{"formula": "alpha-quartz SiO2", "sg": "P3221", "case": "Ge on Si's site next to interstitial H, charge +1", "xc": "r²SCAN", "Bader charge of Si (mean over 2 atoms 3.8 Å from the defect's centre) [e]": 3.25, "Bader charge of Si (one atom 3.9 Å from the defect's centre) [e]": 3.25}